{"compound": "sodium mercury fluoride (Na3HgF7)", "space_group": "Cm", "method": "HSE06 hybrid DFT", "remark": "with a line 84% as strong at 421 cm⁻¹", "HSE06 frequency of the strongest IR mode [cm^-1]": 463}